Simulation summary

compound & space group & functional & remark & result \\
\hline
SrAgScTeO$_{6}$ & Pc & DFT-r2SCAN & - & density 6.15 g/cm³; energy above competing phases 2 meV/atom; cohesive energy 4.98 eV/atom \\
Tl$_{3}$PmCl$_{6}$ (001) surface & P2$_{1}$/c & r2SCAN+rVV10 & perhaps lowered by a distortion & surface energy 0.2 J/m² \\
Ba19Se21 & C2/m & r2SCAN+rVV10 & - & volume 36 Å³ per atom \\
Fe$_{2}$TiAl & Fm$\bar{3}$m & DFT-r2SCAN & - & volume 12 Å³ per atom \\